DFT results

DFT-r2SCAN run on NiAuIn in Imma, -0.8% uniaxial strain along [010] finished: longest distance from Au to its first shell of neighbours = 3.296 Å, mean transverse strain = 0.282 %
HSE06+D3 run on AuCl3 in P21/c, +1% biaxial strain in the (001) plane finished: longest distance from Au to its first shell of neighbours = 2.346 Å
HSE06+D3 run on CAuClSe in Cmcm, -1.5% biaxial strain in the (010) plane finished: longest distance from Au to its first shell of neighbours = 1.884 Å
DFT-r2SCAN run on SnAu6Ti in C2/m, #12, +0.75% biaxial strain in the (001) plane finished: longest distance from Au to its first shell of neighbours = 3.118 Å, strain normal to the (001) plane = -1.311 %
DFT-r2SCAN run on ordered CaAuGa1.5Al0.5 in Cm, #8, at 2 GPa finished: longest distance from Au to its first shell of neighbours = 3.104 Å, change in volume = -2.441 %
DFT-r2SCAN run on Mg3Au2Zn in Cmmm, -2% uniaxial strain along [010] finished: longest distance from Au to its first shell of neighbours = 3.489 Å, mean transverse strain = 0.646 %
DFT-r2SCAN run on Au3Zr in Pmmn, #59 finished: longest distance from Au to its first shell of neighbours = 3.112 Å
DFT-r2SCAN run on Sn4Ag2Au in C2/m, #12, +3% biaxial strain in the (001) plane finished: longest distance from Au to its first shell of neighbours = 3.046 Å, strain normal to the (001) plane = -3.138 %